Simulation summary

Within r2SCAN+rVV10, germanium monosulfide (P3m1) (calculated at 300 K) is found to have a cutoff frequency for 50% of the phonon heat transport in 100 nm grains of 72 1/cm and a cutoff frequency for 90% of the phonon heat transport in 100 nm grains of 114 1/cm.